DFT results

Within HSE12s, Mg4RhNi in I422 is found to have a mean atomic volume of 18 Å^3/atom.
Al2NP in R3m was studied in PBE0, where its theoretical bandgap energy equals 1.1 eV.
Within r2SCAN, BaOsRuO6 in P312 (remark: doubtful) is found to have a ΔH_f of -1.7 eV per atom.
Within PBEsol, P2O2S in P-3m1 is found to have a lowest optical-branch frequency at the BZ center (negative for an imaginary mode) of 96.98 1/cm.
NiIr2 in P-3m1 was studied in SCAN+rVV10, where its average DOS within approximately ±0.2 eV of the Fermi level equals 1.034 states/eV per atom and its average Fermi velocity equals 4.626 10⁵ m/s.
CsBeCl3 in C2/m was studied in AM05 (remark: doubtful: it includes the strain energy of another functional's geometry), where its ΔH_f equals -1.7 eV per atom.
Within HISS, Mg2HfTiO6 in R3 (+1.5% strain applied along the [0001] axis) is found to have a theoretical bandgap energy of 6.2 eV.
Within HSE06, FeAu7 in Fm-3m (remark: not the ground state) is found to have a net spin moment of 0.4 μB per atom.
CaScTaPt2 in I-4m2 was studied in optB88-vdW, where its theoretical bandgap energy equals 0.0 eV.
Within r2SCAN+D4, In2AlGaAs2Sb2 in Pm (on the lattice of In2AlGaP2Sb2) is found to have a theoretical bandgap energy of 0.5 eV.
RuPSe in P21/c was studied in PBEsol+DMFT, where its maximum long-time d-shell magnetic moment in the paramagnetic phase equals 0.000 Bohr magnetons and its max. instantaneous d moment equals 1.427 Bohr magnetons.
Within MACE-MPA-0 (machine-learned potential), CdAl4P4Te in R3m is found to have a ΔH_f of -0.5 eV per atom.
Within r2SCAN+SOC, WTaNbAl9 in Fmm2 is found to have a mean atomic volume of 15 Å^3/atom.
CdSnGe2As4 in I-4 was studied in HSE06 (remark: doubtful: the cell and its end members may not have kept one structure), where its excess enthalpy over a mechanical mixture of I-42d CdGeAs2 and I-42d SnGeAs2 equals 42.80 meV atom⁻¹.
RbMgSbI6 in P312 (at 8 GPa) was studied in RS-DDH, where its theoretical bandgap energy equals 3.0 eV.
Within r2SCAN, LaY2Rh3C6 in C2 is found to have a ΔH_f of -0.5 eV per atom.